DFT results

Q: What does r2SCAN+rVV10 give for the reaction Cl* + H* → HCl(g) (recombinative desorption) at neighbouring atoms of two dimers in one row (Ge-Cl and Ge-H) on otherwise bare Si(001)-(2×1) (periodic surface cell, 2.36 nm²) (remark: this method missed its lab check on barriers; a state with two lone dangling bonds may have a lower, spin-polarized form)?
A: The E_a is 1.44 eV, the E_a,rev (from adsorbed products) is 0.00 eV and the maximum uphill energy along the full pathway through desorption, from any state to any later one is 1.86 eV.